{"compound": "monoclinic HfO2", "space_group": "P2_1/c", "system": "Mo interstitial, net spin 1 μB at charge +1 and 0 μB at charge 0", "method": "DFT (r2SCAN)", "remark": "the spin is unsure; such barriers missed their lab check, and real ones can be far lower", "classical thermal barrier for electron capture from the 1D configuration-coordinate model, starting charge state +1 [eV]": 0.02, "non-radiative electron-capture barrier by Marcus theory, starting from charge state +1 [eV]": 0.02}